Calculated properties

- parallel bilayer InSe with AbbA BccB stacking, with -4% biaxial strain applied, stacking notation starts at the bottom, capitals mark anions: optB86b-vdW (remark: not checked against measurements) potential step ΔV (upper minus lower vacuum) -15.8 mV, interlayer shear frequency ωS in the rigid-layer model 11.8 cm^-1, rigid-layer breathing mode frequency 22.6 cm^-1, site-averaged interlayer electrostatic potential difference φ_upper − φ_lower -15.2 mV
- a bilayer of α-In2Se3-type In2S3 (fourfold side down) in AbBcA CbBaC stacking, sites lettered from the bottom, anions in capitals: optB86b-vdW (remark: not checked against measurements; rough, as the gap is nearly or fully closed; a layer's own planes slip at some shifts, so it may keep its form only by symmetry) potential step ΔV (upper minus lower vacuum) -2604.1 mV, interlayer shear frequency ωS in the rigid-layer model 15.5 cm^-1, rigid-layer breathing mode frequency 26.2 cm^-1
- a 5-layer stack of BN in Ab Ca Ab Ba Ab stacking, sites lettered from the bottom, anions in capitals: HSE06-D3(BJ) on r2SCAN+rVV10 geometries (remark: not checked against measurements) potential step ΔV (upper minus lower vacuum) 4.5 mV, out-of-plane 2D polarisation (positive upwards) 0.040 pC/m
- a bilayer of WSSe (S-W-Se from the bottom) on WSe2 in AbA BcB stacking, sites lettered from the bottom, anions in capitals, strained to a common lattice: rev-vdW-DF2 (remark: not checked against measurements) potential step ΔV (upper minus lower vacuum) 564.3 mV, interlayer shear frequency ωS in the rigid-layer model 16.8 cm^-1, rigid-layer breathing mode frequency 27.0 cm^-1
- a bilayer of MoSSe (S-Mo-Se from the bottom) on MoSe2 in AbA BaB stacking, sites lettered from the bottom, anions in capitals, strained to a common lattice: HSE06-D3(BJ) on r2SCAN+rVV10 geometries (remark: not checked against measurements) potential step ΔV (upper minus lower vacuum) 713.4 mV
- antiparallel bilayer of PtSe2 on HfS2 midway between AbC AcB and AbC BaC stacking, sites labeled bottom to top, uppercase for anions and lowercase for cations, strained to the same lattice parameter: optB86b-vdW (remark: not checked against measurements) potential step ΔV (upper minus lower vacuum) -19.4 mV
- parallel bilayer of ZrS2 on H-MoTe2 in AbA AbC stacking, sites labeled bottom to top, uppercase for anions and lowercase for cations, strained to the same lattice parameter: optB86b-vdW (remark: not checked against measurements; rough, as the gap is nearly or fully closed) potential step ΔV (upper minus lower vacuum) -488.0 mV
- parallel bilayer of PtS2 on HfS2 midway between AbC AbC and AbC BcA stacking, sites labeled bottom to top, uppercase for anions and lowercase for cations, strained to the same lattice parameter: optB86b-vdW (remark: not checked against measurements) potential step ΔV (upper minus lower vacuum) -35.1 mV
- bilayer heterostructure of H-WSTe atop MoSe2 (stacking sequence AbA BaB, Te-W-S with Te at the interface), sites labeled bottom to top, uppercase for anions and lowercase for cations, strained to the same lattice parameter: optB86b-vdW (remark: not checked against measurements) potential step ΔV (upper minus lower vacuum) -1240.4 mV, interlayer shear frequency ωS in the rigid-layer model 18.7 cm^-1, rigid-layer breathing mode frequency 28.7 cm^-1
- bilayer of α-In2Se3-type Ga2S3 (fourfold side down) in AbBcA AbBcA stacking, stacking written from the bottom layer up, anion sites capitalized: HSE06-D3(BJ) on r2SCAN+rVV10 geometries (remark: not checked against measurements) potential step ΔV (upper minus lower vacuum) -3317.7 mV
- 2L MoS2 (3R, AbA/BcB), under 0.5 GPa of vertical compressive stress, atomic planes lettered upward, capitals mark anions: optB86b-vdW (remark: not checked against measurements) potential step ΔV (upper minus lower vacuum) -67.6 mV, interlayer shear frequency ωS in the rigid-layer model 24.1 cm^-1, rigid-layer breathing mode frequency 40.1 cm^-1, EVB(K) − E_(VB−1)(K) 73 meV, site-averaged interlayer electrostatic potential difference φ_upper − φ_lower -65.4 mV
- a parallel bilayer of MoSe2 in AbA BcB stacking, at -4% biaxial strain, sites lettered from the bottom, anions in capitals: HSE06-D3(BJ) on r2SCAN+rVV10 geometries (remark: not checked against measurements) potential step ΔV (upper minus lower vacuum) -33.2 mV
- few-layer WSe2 (7 layers, AbA BcB CaC AbA BcB CaC AbA stacking order), stacking written from the bottom layer up, anion sites capitalized: HSE06-D3(BJ) on r2SCAN+rVV10 geometries (remark: not checked against measurements) potential step ΔV (upper minus lower vacuum) -278.0 mV, out-of-plane 2D polarisation (positive upwards) -2.461 pC/m
- 1L-WS2 on 1L-MoS2 (R-type, AbA CaC), sites labeled bottom to top, uppercase for anions and lowercase for cations, strained to the same lattice parameter: rev-vdW-DF2 (remark: not checked against measurements) potential step ΔV (upper minus lower vacuum) 97.6 mV, interlayer shear frequency ωS in the rigid-layer model 20.3 cm^-1, rigid-layer breathing mode frequency 33.6 cm^-1
- bilayer of α-In2Se3-type Ga2Se3 (fourfold side down) in AbBcA CbBaC stacking, stacking written from the bottom layer up, anion sites capitalized: optB86b-vdW (remark: not checked against measurements; rough, as the gap is nearly or fully closed) potential step ΔV (upper minus lower vacuum) -2036.1 mV, interlayer shear frequency ωS in the rigid-layer model 12.7 cm^-1, rigid-layer breathing mode frequency 22.6 cm^-1
- a parallel bilayer of SnSe2 on GaSe in AbbA BcA stacking, sites lettered from the bottom, anions in capitals, strained to a common lattice: optB86b-vdW (remark: not checked against measurements) potential step ΔV (upper minus lower vacuum) -98.3 mV, interlayer shear frequency ωS in the rigid-layer model 13.9 cm^-1, rigid-layer breathing mode frequency 26.1 cm^-1
- antiparallel bilayer of SnSe2 on HfSe2 in AbC CbA stacking, sites labeled bottom to top, uppercase for anions and lowercase for cations, strained to the same lattice parameter: rev-vdW-DF2 (remark: not checked against measurements) potential step ΔV (upper minus lower vacuum) 30.2 mV
- bilayer of WSSe (S-W-Se from the bottom) on MoSe2 midway between AbA BcB and AbA CaC stacking, sites labeled bottom to top, uppercase for anions and lowercase for cations, strained to the same lattice parameter: HSE06-D3(BJ) on r2SCAN+rVV10 geometries (remark: not checked against measurements) potential step ΔV (upper minus lower vacuum) 713.3 mV
- 5-layer stack of H-MoTe2 in AbA CaC AbA CaC AbA stacking, stacking written from the bottom layer up, anion sites capitalized: HSE06-D3(BJ) on r2SCAN+rVV10 geometries (remark: not checked against measurements) potential step ΔV (upper minus lower vacuum) 0.0 mV, out-of-plane 2D polarisation (positive upwards) 0.000 pC/m
- anti-aligned HfS2 bilayer in the AbC AcB registry, with +2% biaxial strain applied, stacking notation starts at the bottom, capitals mark anions: rev-vdW-DF2 (remark: not checked against measurements) potential step ΔV (upper minus lower vacuum) 26.1 mV, interlayer shear frequency ωS in the rigid-layer model 13.4 cm^-1, rigid-layer breathing mode frequency 31.0 cm^-1, site-averaged interlayer electrostatic potential difference φ_upper − φ_lower 19.5 mV
- an antiparallel bilayer of ZrSe2 in AbC AcB stacking, under a vertical pressure of 4 GPa, sites lettered from the bottom, anions in capitals: rev-vdW-DF2 (remark: not checked against measurements) potential step ΔV (upper minus lower vacuum) 103.9 mV, interlayer shear frequency ωS in the rigid-layer model 22.4 cm^-1, rigid-layer breathing mode frequency 53.5 cm^-1, site-averaged interlayer electrostatic potential difference φ_upper − φ_lower 82.6 mV
- HfS2 (top)/ZrS2 (bottom) bilayer with antiparallel alignment and AbC BaC stacking, sites labeled bottom to top, uppercase for anions and lowercase for cations, strained to the same lattice parameter: rev-vdW-DF2 (remark: not checked against measurements) potential step ΔV (upper minus lower vacuum) -25.3 mV, interlayer shear frequency ωS in the rigid-layer model 14.7 cm^-1, rigid-layer breathing mode frequency 35.8 cm^-1
- PtSe2 (top)/ZrS2 (bottom) bilayer with antiparallel alignment and AbC BaC stacking, sites labeled bottom to top, uppercase for anions and lowercase for cations, strained to the same lattice parameter: optB86b-vdW (remark: not checked against measurements) potential step ΔV (upper minus lower vacuum) -74.8 mV, interlayer shear frequency ωS in the rigid-layer model 13.3 cm^-1, rigid-layer breathing mode frequency 30.7 cm^-1
- parallel bilayer of GaSe-type AlS on H-MoTe2 in AbA CaaC stacking, sites labeled bottom to top, uppercase for anions and lowercase for cations, strained to the same lattice parameter: HSE06-D3(BJ) on r2SCAN+rVV10 geometries (remark: not checked against measurements) potential step ΔV (upper minus lower vacuum) 62.0 mV
- bilayer of α-In2Se3 (fourfold side down) midway between AbBcA BcCaB and AbBcA CaAbC stacking, stacking written from the bottom layer up, anion sites capitalized: rev-vdW-DF2 (remark: not checked against measurements; rough, as the gap is nearly or fully closed; a layer's own planes slip at some shifts, so it may keep its form only by symmetry) potential step ΔV (upper minus lower vacuum) -1881.0 mV
- a parallel bilayer of HfS2 on H-MoTe2 in AbA CaB stacking, sites lettered from the bottom, anions in capitals, strained to a common lattice: HSE06-D3(BJ) on r2SCAN+rVV10 geometries (remark: not checked against measurements) potential step ΔV (upper minus lower vacuum) 60.3 mV
- bilayer of GaSe-type In2SSe (S-In-In-Se from the bottom) on InSe in AbbA CaaC stacking, sites labeled bottom to top, uppercase for anions and lowercase for cations, strained to the same lattice parameter: optB86b-vdW (remark: not checked against measurements) potential step ΔV (upper minus lower vacuum) 145.5 mV, interlayer shear frequency ωS in the rigid-layer model 13.7 cm^-1, rigid-layer breathing mode frequency 24.0 cm^-1
- an antiparallel bilayer of MgCl2 on H-MoTe2 in AbA BaC stacking, sites lettered from the bottom, anions in capitals, strained to a common lattice: HSE06-D3(BJ) on r2SCAN+rVV10 geometries (remark: not checked against measurements) potential step ΔV (upper minus lower vacuum) 130.5 mV
- a bilayer of WSSe (Se-W-S from the bottom) on MoSSe (Se-Mo-S from the bottom) in AbA CbC stacking, sites lettered from the bottom, anions in capitals, strained to a common lattice: optB86b-vdW (remark: not checked against measurements) potential step ΔV (upper minus lower vacuum) -1329.1 mV, interlayer shear frequency ωS in the rigid-layer model 12.9 cm^-1, rigid-layer breathing mode frequency 27.6 cm^-1
- bilayer of MoSSe (S-Mo-Se from the bottom) in AbA BaB stacking, stacking written from the bottom layer up, anion sites capitalized: r2SCAN+rVV10 (remark: not checked against measurements) potential step ΔV (upper minus lower vacuum) 1395.8 mV, Δne transferred from the lower to the upper layer 2.69 ×10¹² cm⁻²
- anti-aligned SnSe2 bilayer in the AbC AcB registry, with +2% biaxial strain applied, stacking notation starts at the bottom, capitals mark anions: rev-vdW-DF2 (remark: not checked against measurements) potential step ΔV (upper minus lower vacuum) 38.4 mV, interlayer shear frequency ωS in the rigid-layer model 20.2 cm^-1, rigid-layer breathing mode frequency 28.3 cm^-1, site-averaged interlayer electrostatic potential difference φ_upper − φ_lower 43.1 mV
- a 3-layer stack of GaSe in AbbA CaaC AbbA stacking, sites lettered from the bottom, anions in capitals: HSE06-D3(BJ) on r2SCAN+rVV10 geometries (remark: not checked against measurements) potential step ΔV (upper minus lower vacuum) 0.0 mV, out-of-plane 2D polarisation (positive upwards) 0.000 pC/m